Simulation summary

Rh4TiLa2Ge3 (P-4m2, tetragonal) | r²SCAN | energy of formation: -0.9 eV per atom
Sn4AuRh3Ca2 (P-4m2, tetragonal) | r²SCAN | energy of formation: -0.6 eV per atom
Na2K2TeS (P4mm, tetragonal) | r2SCAN+rVV10 | energy of formation: -1.2 eV per atom
TlRb4Br6 (P4/mnc, tetragonal) | r2SCAN+rVV10 | energy of formation: -1.6 eV per atom
Al3Zn5Sr2 (P-4m2, tetragonal) | r²SCAN | energy of formation: -0.2 eV per atom
MnTa3 (Immm, orthorhombic) | r²SCAN | energy of formation: 0.0 eV per atom
CuYTeS (R-3m, rhombohedral) | r²SCAN | energy of formation: -1.3 eV per atom
Nb3SrBa4O12 (Im-3m, cubic) | r²SCAN | energy of formation: -3.1 eV per atom
Co16TiY2 (R3m, rhombohedral) | r²SCAN | energy of formation: -0.1 eV per atom
TcNaCsO4 (I-4, tetragonal) | r2SCAN+rVV10 | energy of formation: -1.8 eV per atom
V2ScCsO7 (C2, monoclinic) | r²SCAN | energy of formation: -2.8 eV per atom
FeCO5 (P1, triclinic) | r2SCAN+U+rVV10 | energy of formation: -1.1 eV per atom